{"compound": "Tb5Ir4Ge10", "space_group": "P4/mbm, no. 127", "method": "DFT (r2SCAN)", "electrons per atom (filled shells, Tb 5d)": 2.2, "band centre from the Fermi level (filled shells, Tb 5d) [eV]": -2.95, "electrons per atom (filled shells, Ir 5d)": 8.1, "band centre from the Fermi level (filled shells, Ir 5d) [eV]": -3.25, "electrons per atom (filled shells, Ge 4s)": 1.4, "band centre from the Fermi level (filled shells, Ge 4s) [eV]": -8.98}
{"compound": "La2Ir4AuSb3", "space_group": "P-4m2, no. 115", "method": "DFT (r2SCAN)", "energy of formation [eV per atom]": -0.66}
{"compound": "BaLa2H8", "space_group": "Immm", "method": "DFT (r2SCAN)", "mean Bader charge (Ba) [e]": 1.41, "mean Bader charge (La) [e]": 1.88, "mean Bader charge (H) [e]": -0.64}
{"compound": "WPd2Cu", "space_group": "R3m, no. 160", "method": "DFT (r2SCAN)", "states at the Fermi level per eV per atom of its element (W 5d)": 1.24, "states at the Fermi level per eV per atom of its element (Pd 4d)": 0.63, "states at the Fermi level per eV per atom of its element (Cu 3d)": 0.20}
{"compound": "RuIr2Sn7", "space_group": "Fmm2", "system": "99Ru Mössbauer spectrum", "method": "DFT (r2SCAN)", "isomer shift against Ru metal (Ru) [mm/s]": -0.60, "quadrupole coupling (Ru) [mm/s]": -0.28, "field gradient Vzz (Ru) [×10²¹ V/m²]": -3.67, "field gradient's asymmetry (Ru)": 0.06}
{"compound": "Ge5Si11", "space_group": "Cm, no. 8", "method": "DFT (r2SCAN)", "elastic constant (C46) [GPa]": 5.5}
{"compound": "Mg2In2SeS4", "space_group": "P-3m1", "method": "r²SCAN+rVV10", "calculated band gap [eV]": 0.93}
{"compound": "Sn4(C2O4)(PO4)2", "space_group": "P21/c, no. 14", "method": "DFT (r2SCAN)", "field gradient Vzz (C) [×10²¹ V/m²]": 3.71, "field gradient's asymmetry (C)": 0.30, "field gradient Vzz (P) [×10²¹ V/m²]": -1.08, "field gradient's asymmetry (P)": 0.65}